When holes in LiTi2(PO4)3 in R-3c is calculated with r²SCAN+SOC, the maximum power factor per unit relaxation time (PF/τ) at room temperature is 7.3 ×10¹⁰ W/(m K² s), the maximum power factor per unit relaxation time (PF/τ) at 600 K is 16 ×10¹⁰ W/(m K² s) and the maximum power factor per unit relaxation time (PF/τ) at 900 K is 20 ×10¹⁰ W/(m K² s).

We ran HSE06+SOC on holes in Cs2PdC2 in P-3m1 and found that its maximum power factor per unit relaxation time (PF/τ) at room temperature is 44 ×10¹⁰ W/(m K² s), its maximum power factor per unit relaxation time (PF/τ) at 600 K is 85 ×10¹⁰ W/(m K² s) and its maximum power factor per unit relaxation time (PF/τ) at 900 K is 110 ×10¹⁰ W/(m K² s).

We ran r²SCAN+SOC on n-type carriers in tetragonal K3PtH5 in #127 and found that its maximum power factor per unit relaxation time (PF/τ) at room temperature is 18 ×10¹⁰ W/(m K² s), its maximum power factor per unit relaxation time (PF/τ) at 600 K is 30 ×10¹⁰ W/(m K² s) and its maximum power factor per unit relaxation time (PF/τ) at 900 K is 35 ×10¹⁰ W/(m K² s).

When n-type carriers in orthorhombic AuTe2I in #51 is calculated with r²SCAN+SOC (remark: The undoped crystal's own electrons and holes change the coefficient by 10 μV/K or more up to 10²⁰ per cm³ at 300 K, up to 10²¹ at 600 K and up to 10²¹ at 900 K, and the second set's often at heavier doping and lower temperature too. Those values, of which some even have their sign reversed, hang on the overlap, and on giving electrons and holes the same relaxation time. r2SCAN can close a real gap. HSE06 gives these bands no gap), the maximum power factor per unit relaxation time (PF/τ) at room temperature is 1.5 ×10¹⁰ W/(m K² s), the maximum power factor per unit relaxation time (PF/τ) at 600 K is 7.9 ×10¹⁰ W/(m K² s) and the maximum power factor per unit relaxation time (PF/τ) at 900 K is 14 ×10¹⁰ W/(m K² s).